Computed values

Crystal & Symmetry & Theory & Result \\
\hline
rhombohedral Rb$_{2}$Mg(CO$_{3}$)$_{2}$ & #166 & r²SCAN + spin-orbit coupling & valence-band spin splitting 0.00 meV; spin-splitting parameter α of the valence band 0.00 eV Å; spin-orbit-induced spin splitting in the conduction band 0.00 meV; conduction-band spin-splitting constant α 0.00 eV Å \\
orthorhombic BiCuSF$_{2}$ & #63 & r²SCAN + spin-orbit coupling & valence-band spin splitting 0.00 meV; spin-splitting parameter α of the valence band 0.00 eV Å; spin-orbit-induced spin splitting in the conduction band 0.00 meV; conduction-band spin-splitting constant α 0.00 eV Å \\
Zn2SnO4 & Cmmm & r²SCAN + spin-orbit coupling & valence-band spin splitting 0.00 meV; spin-splitting parameter α of the valence band 0.00 eV Å; spin-orbit-induced spin splitting in the conduction band 0.00 meV; conduction-band spin-splitting constant α 0.00 eV Å \\
SnGeF6 & C2/m & r²SCAN + spin-orbit coupling & valence-band spin splitting 0.00 meV; spin-splitting parameter α of the valence band 0.00 eV Å; spin-orbit-induced spin splitting in the conduction band 0.00 meV; conduction-band spin-splitting constant α 0.00 eV Å \\
monoclinic FrAuCl$_{4}$ & #15 & r²SCAN + spin-orbit coupling & valence-band spin splitting 0.00 meV; spin-splitting parameter α of the valence band 0.00 eV Å; spin-orbit-induced spin splitting in the conduction band 0.00 meV; conduction-band spin-splitting constant α 0.00 eV Å \\
chalcopyrite-type zinc silicon diphosphide & - & r²SCAN + spin-orbit coupling & valence-band spin splitting 0.00 meV; spin-splitting parameter α of the valence band 0.06 eV Å; spin-orbit-induced spin splitting in the conduction band 0.00 meV \\
monoclinic RbNa$_{3}$Ag$_{2}$Bi$_{2}$ & #6 & r²SCAN + spin-orbit coupling & valence-band spin splitting 33 meV; spin-orbit-induced spin splitting in the conduction band 18 meV; conduction-band spin-splitting constant α 0.83 eV Å \\
triclinic C$_{16}$H$_{23}$NO$_{8}$ & #1 & r²SCAN + spin-orbit coupling & valence-band spin splitting 1 meV; spin-orbit-induced spin splitting in the conduction band 0.00 meV \\
monoclinic uranyl metaborate & #15 & r²SCAN + spin-orbit coupling & valence-band spin splitting 0.00 meV; spin-splitting parameter α of the valence band 0.00 eV Å; spin-orbit-induced spin splitting in the conduction band 0.00 meV; conduction-band spin-splitting constant α 0.00 eV Å \\
Ra2AcBiO6 & R-3 & r²SCAN + spin-orbit coupling & valence-band spin splitting 0.00 meV; spin-splitting parameter α of the valence band 0.00 eV Å; spin-orbit-induced spin splitting in the conduction band 0.00 meV; conduction-band spin-splitting constant α 0.00 eV Å \\
Si2NCl5 & P21/c & r²SCAN + spin-orbit coupling & valence-band spin splitting 0.00 meV; spin-splitting parameter α of the valence band 0.00 eV Å; spin-orbit-induced spin splitting in the conduction band 0.00 meV; conduction-band spin-splitting constant α 0.00 eV Å \\
Y2NICl2 & C2/m & r²SCAN + spin-orbit coupling & valence-band spin splitting 0.00 meV; spin-splitting parameter α of the valence band 0.00 eV Å; spin-orbit-induced spin splitting in the conduction band 0.00 meV; conduction-band spin-splitting constant α 0.00 eV Å \\
monoclinic BaPd(SO$_{4}$)$_{2}$ & #12 & r²SCAN + spin-orbit coupling & valence-band spin splitting 0.00 meV; spin-splitting parameter α of the valence band 0.00 eV Å; spin-orbit-induced spin splitting in the conduction band 0.00 meV; conduction-band spin-splitting constant α 0.00 eV Å \\
monoclinic Zn$_{2}$PtBr$_{8}$ & #12 & r²SCAN + spin-orbit coupling & valence-band spin splitting 0.00 meV; spin-splitting parameter α of the valence band 0.00 eV Å; spin-orbit-induced spin splitting in the conduction band 0.00 meV; conduction-band spin-splitting constant α 0.00 eV Å \\
orthorhombic Ba$_{3}$SrSn$_{4}$O$_{12}$ & #47 & r²SCAN + spin-orbit coupling & valence-band spin splitting 0.00 meV; spin-splitting parameter α of the valence band 0.00 eV Å; spin-orbit-induced spin splitting in the conduction band 0.00 meV; conduction-band spin-splitting constant α 0.00 eV Å \\
monoclinic Ba$_{6}$Pd$_{5}$O$_{15}$ & #5 & r²SCAN + spin-orbit coupling & valence-band spin splitting 5 meV; spin-orbit-induced spin splitting in the conduction band 12 meV \\
triclinic C$_{16}$H$_{17}$N$_{3}$O$_{3}$ & #2 & r²SCAN + spin-orbit coupling & valence-band spin splitting 0.00 meV; spin-splitting parameter α of the valence band 0.00 eV Å; spin-orbit-induced spin splitting in the conduction band 0.00 meV; conduction-band spin-splitting constant α 0.00 eV Å \\
triclinic C$_{17}$H$_{18}$FeO & #1 & r²SCAN + spin-orbit coupling & valence-band spin splitting 0.00 meV; spin-orbit-induced spin splitting in the conduction band 0.00 meV \\
Tl4TeSe & P21/m & r²SCAN + spin-orbit coupling & valence-band spin splitting 0.00 meV; spin-splitting parameter α of the valence band 0.00 eV Å; spin-orbit-induced spin splitting in the conduction band 0.00 meV; conduction-band spin-splitting constant α 0.00 eV Å \\
tetragonal AgPdAuF$_{6}$ & #102 & r²SCAN + spin-orbit coupling & valence-band spin splitting 17 meV; spin-orbit-induced spin splitting in the conduction band 6 meV; conduction-band spin-splitting constant α 0.16 eV Å \\
KZnNpO5 & C2/c, no. 15 & r²SCAN + spin-orbit coupling & valence-band spin splitting 0.00 meV; spin-splitting parameter α of the valence band 0.00 eV Å; spin-orbit-induced spin splitting in the conduction band 0.00 meV; conduction-band spin-splitting constant α 0.00 eV Å \\
PbAcTaO6 & P-31c & r²SCAN + spin-orbit coupling & valence-band spin splitting 0.00 meV; spin-splitting parameter α of the valence band 0.00 eV Å; spin-orbit-induced spin splitting in the conduction band 0.00 meV; conduction-band spin-splitting constant α 0.00 eV Å \\
Cs3At2Br & P-3m1 & r²SCAN + spin-orbit coupling & valence-band spin splitting 0.00 meV; spin-splitting parameter α of the valence band 0.00 eV Å; spin-orbit-induced spin splitting in the conduction band 0.00 meV; conduction-band spin-splitting constant α 0.00 eV Å \\
tetragonal YOCl & P4/nmm & r²SCAN + spin-orbit coupling & valence-band spin splitting 0.00 meV; spin-splitting parameter α of the valence band 0.00 eV Å; spin-orbit-induced spin splitting in the conduction band 0.00 meV; conduction-band spin-splitting constant α 0.00 eV Å \\